Na2TlBiI3Br3 (P1, no. 1) / DFT-HSE06 (remark: doubtful: it includes the strain energy of another functional's geometry) / alloy formation enthalpy from the R3 parent compounds Na2TlBiI6 and Na2TlBiBr6 11.21 meV/atom